Formula & Symmetry & System & Method & Remark & Result \\
\hline
Cr4AuGeC2 & No. 187 & (11-20) surface, 4.3 Å film & r²SCAN & doubtful & WF 4.43 eV \\
Ir & - & substitutional silver impurity (AgIr), 6.25% Ag & r2SCAN+SOC & - & density of states N(E) averaged over approximately E_F ± 0.4 eV 0.922 states/eV per atom \\
Ga5N2As2Sb & R3m & Si substituting for As (site 1 of 2), 1 in 8 & r2SCAN0 & doubtful & computed max. energy gap near E_F 0.207 eV; computed HOMO-LUMO gap 0.000 eV; net spin magnetization integrated over the cell 0.250 μ_B; largest single-site spin moment (m_max) 0.048 μ_B \\
ScHfIr2 & P4/mmm & (110) surface, 11.0 Å film & HSE & doubtful: it includes the strain energy of another functional's geometry & surface energy σ 2.07 J/m² \\
Ca2PtAu & No. 11 & - & HSE & - & computed band gap E_g 0.00 eV \\
HfTi2N & No. 65 & lead atom occupying a titanium lattice site (PbTi), 1 in 18 & r²SCAN & - & unit-cell parameter a 4.605 angstrom; lattice constant b 8.538 angstrom; unit-cell parameter c 3.065 angstrom; average bond length at the dopant site (2 nearest neighbors) 2.554 angstrom; lattice volume change on a per-atom basis 1.661 % \\
In2Ag2Au2BiSb & No. 38 & - & PET-OMAD-S (machine-learned potential) & - & E_f -0.04 eV per atom \\
α-Ta2C & - & - & rev-vdW-DF2 & - & density of states N(E) averaged over approximately E_F ± 0.4 eV 0.291 states/eV per atom \\